Computed values

| formula | symmetry | case | expt. | method | remark | conduction-band effective mass [m_e] |
|---|---|---|---|---|---|---|
| 3R-molybdenum diselenide | - | uniaxially strained by -2% along [0001] | MoSe2 (P63/mmc): electron mass 0.8 m_e (monolayer) | HLE17 | doubtful | 0.74 |
| C2H9N4Te4P | No. 9 | - | - | HSE06+D3(BJ) | - | 1.05 |
| SrTi3O7 | P21/m | +1% uniaxial strain along [100] | - | PBEsol | - | 1.55 |
| alpha-KrF2 | I4/mmm | - | - | r2SCAN+rVV10 | - | 1.03 |